{"compound": "CsAgF5", "space_group": "C2/m", "method": "GGA-PBEsol", "volume per atom [Å3/atom]": 18.0}
{"compound": "AgCu", "space_group": "Pm-3m", "method": "HSE", "calculated band-gap energy [eV]": 0.00}
{"compound": "Ti3NbC2N2", "space_group": "Cmmm", "method": "r²SCAN", "calculated band-gap energy [eV]": 0.00}
{"compound": "LaTi2GaC", "space_group": "P4/mmm", "method": "DFT-LDA", "electronic density of states near the Fermi level (within about 0.2 eV) [states/eV per atom]": 0.991, "DOS spin polarization near E_F [%]": 3.66, "largest local magnetic moment (spin contribution) [μB]": 0.099}
{"compound": "NaMgCuSe2", "space_group": "P2/c", "method": "MS-B86bl", "volume per atom [Å3/atom]": 24.8}
{"compound": "Sn2TiTe6", "space_group": "C2/m", "method": "DFT-LDA", "electronic density of states near the Fermi level (within about 0.2 eV) [states/eV per atom]": 0.689}
{"compound": "SrRuGe3", "space_group": "I4mm", "method": "LAK", "heat of formation [eV/atom]": -0.35}
{"compound": "Zr2Nb2CN", "space_group": "P2/m", "system": "on the lattice of Zr2Mo2CN", "method": "r²SCAN+D3(BJ)", "electronic density of states near the Fermi level (within about 0.2 eV) [states/eV per atom]": 0.514}
{"compound": "Y2CS", "space_group": "R3m", "method": "PBEsol0", "calculated minimum direct energy gap [eV]": 1.718}
{"compound": "BiGeTe2", "space_group": "R-3m", "method": "SCAN", "electronic density of states near the Fermi level (within about 0.2 eV) [states/eV per atom]": 0.561, "mean Fermi speed [10⁵ m/s]": 9.597}
{"compound": "ordered Mo0.5W0.5GeSi", "space_group": "C2/m", "method": "r²SCAN+D3(BJ)+SOC", "volume per atom [Å3/atom]": 14.0}
{"compound": "Sc2Al2GeO8", "space_group": "C2/m", "method": "GGA-PBEsol", "bulk modulus K [GPa]": 155}